Calculated properties

| Compound | Symmetry | Case | Theory | Remark | Heat of formation [eV/atom] |
|---|---|---|---|---|---|
| ordered K₀.₅Na₀.₅TlCl₂ | P2/m | - | WC | doubtful: it includes the strain energy of another functional's geometry | -1.41 |
| HfPtS2Se2 | P3m1 | - | rVV10 | - | -0.94 |
| KAgZnSeS | P-1 | - | optB88-vdW | - | -0.79 |
| TaPO5 | P4/nmm | - | MACE-MPA-0 (machine-learned potential) | - | -2.76 |
| CoIr₃Sb₄TeSe₃ | R3 | - | GGA-PBEsol | - | -0.39 |
| CaIr₃B | Pm-3m | - | HSE | - | -0.39 |
| ScSb₃Se₂Te₄ | R3m | - | vdW-DF-cx | doubtful: it includes the strain energy of another functional's geometry | -0.50 |
| WRu₂Ir | P4/mmm | - | WC | - | -0.17 |
| Ba₃Sc₃Ge₂SbO₁₄ | P321 | - | GGA-PBEsol | - | -2.71 |
| Sc₂Al₃ | P4/m | - | r2SCAN-L | - | -0.45 |
| NbAg5 | P4/mmm | - | r2SCAN+rVV10 | doubtful: it includes the strain energy of another functional's geometry | 0.11 |
| YZrB₄ | P6/mmm | 1 + 1 superlattice | optB88-vdW | - | -0.90 |
| Sn₂Si₃Se₆ | C2 | - | rVV10 | doubtful: it includes the strain energy of another functional's geometry | -0.13 |
| ordered Ba₃Sr₀.₅Ca₁.₅Mg | Imm2 | - | r²SCAN | - | 0.04 |
| ordered Lu₂Pt₂Al₀.₅Ga₀.₅ | C2/m | - | HSE | - | -1.28 |
| Ca₂GeSe₄ | Ama2 | - | optB88-vdW | doubtful: it includes the strain energy of another functional's geometry | -1.28 |